First-principles data

We ran rVV10 on WTe3Se8 (R-3m) (at 1 GPa) and found that its average volume per atom is 27.4 Å³/atom.

We ran PBEsol on CsHSe (No. 40) and found that its effective mass of electrons is 0.33 m_e.